{"formula": "amorphous InGaZnO4 (cooled at 3 K/ps)", "case": "O atom (bonded to 1 Ga and 2 Zn; 3.65 Å from the defect) at an O vacancy (charge 0; the missing O was bonded to 1 In and 2 Ga; nearest metals Ga at 1.5 Å, Ga at 1.7 Å, In at 2.4 Å, In at 3.2 Å and Ga at 3.6 Å)", "xc": "LAK on r2SCAN geometries", "remark": "such values missed their lab check; a learned potential made the glass", "C_Q(¹⁷O) [MHz]": 4.58}